{"compound": "orthorhombic intermetallic CrFe2Ni", "space_group": "Cmm2", "method": "r2SCAN", "Bader volume averaged over Cr sites [Å3]": 10.8, "Bader volume averaged over Fe sites [Å3]": 11.4, "Bader volume averaged over Ni sites [Å3]": 11.6}
{"compound": "triclinic scandium vanadium oxide (Sc2V3O8)", "space_group": "P-1", "method": "r2SCAN+U", "Bader volume averaged over Sc sites [Å3]": 8.9, "Bader volume averaged over V sites [Å3]": 7.4, "Bader volume averaged over O sites [Å3]": 12.8}
{"compound": "C20H20CuF6N4P", "space_group": "I-4", "method": "r2SCAN+rVV10", "Bader volume averaged over N sites [Å3]": 13.8, "Bader volume averaged over H sites [Å3]": 6.2, "Bader volume averaged over Cu sites [Å3]": 13.3, "Bader volume averaged over C sites [Å3]": 10.8, "Bader volume averaged over P sites [Å3]": 2.2, "Bader volume averaged over F sites [Å3]": 14.9}
{"compound": "orthorhombic intermetallic La2Mg4RhPd", "space_group": "Amm2", "method": "r2SCAN", "Bader volume averaged over La sites [Å3]": 26.6, "Bader volume averaged over Mg sites [Å3]": 12.5, "Bader volume averaged over Rh sites [Å3]": 42.9, "Bader volume averaged over Pd sites [Å3]": 40.9}
{"compound": "cubic intermetallic Na10SrSn12", "space_group": "I-43m", "method": "r2SCAN", "Bader volume averaged over Na sites [Å3]": 11.8, "Bader volume averaged over Sr sites [Å3]": 19.6, "Bader volume averaged over Sn sites [Å3]": 48.0}
{"compound": "HfCrGa5", "space_group": "P4/mmm", "method": "r2SCAN", "Bader volume averaged over Hf sites [Å3]": 14.8, "Bader volume averaged over Cr sites [Å3]": 12.4, "Bader volume averaged over Ga sites [Å3]": 18.0}
{"compound": "monoclinic silver mercury plutonium oxide (AgHgPuO5)", "space_group": "C2/c", "method": "r2SCAN", "Bader volume averaged over Ag sites [Å3]": 19.4, "Bader volume averaged over Hg sites [Å3]": 24.7, "Bader volume averaged over Pu sites [Å3]": 13.3, "Bader volume averaged over O sites [Å3]": 14.5}
{"compound": "orthorhombic iron palladium phosphide (Fe2PdP)", "space_group": "Cmcm", "method": "r2SCAN", "Bader volume averaged over Fe sites [Å3]": 10.5, "Bader volume averaged over Pd sites [Å3]": 16.0, "Bader volume averaged over P sites [Å3]": 13.8}